Simulation summary

When the AuRb3Sn4(100) surface in Pmmn (thickness t = 7.1 Å) is calculated with LDA, the electron affinity is 1.8 eV.

We ran r2SCAN+rVV10+SOC on titanium on the tantalum site in Mo2Ta2W3 in C2/m (1/8 substitution) and found that its density of states within about 0.4 eV of the Fermi level is 0.563 states/eV per atom.

We ran r2SCAN+D3(BJ)-ATM on Ga4Rh5Ti in P4/mmm and found that its formation energy is -0.8 eV per atom.

We ran r2SCAN on a neutral beryllium-site vacancy in BeCu2I4 in I-42m (cell size N_atoms = 35) and found that its mean outward shift of the defect site's first shell of neighbours is 0.044 Å and its largest shift of a host atom is 0.129 Å.